DFT results

Formula  Case  Method  Remark  Quadrupole interaction constant C_Q of the ⁷¹Ga nucleus [MHz]
a-InGaZnO<sub>4</sub> (cooling rate 270 K/ps)  Ga atom (bonded to 4 O at 1.82 to 1.86 Å), melt-quench model no. 5, without defects  r2SCAN with semicore states  such values missed their lab check; a learned potential made the glass  17.1